Task: estimate the RPBE on rescaled r2SCAN geometries result for cleavage along a (111) plane doped with Rh at Al sites in Al (Fm-3m, no. 225) (3.63 Rh atoms/nm² (1 per 4 primitive surface cells), charge-neutral supercell, cleaved between atomic layers 2.30 Å apart) (remark: the same calculation in r2SCAN missed its lab check).
Answer: relaxed ΔW_sep per Rh atom (bulk-to-surface E_seg, negative if embrittling) 0.10 eV and relative change in relaxed cleavage energy compared with the pristine crystal 3.8 %